Calculations on Ge on Zr's site in ZrSiO4 (space group I41/amd) with r2SCAN with HSE06 band edges (remark: a further charge may be stable) yield a q_max (stable charge states) of 2 e and a minimum stable charge state of -2 e.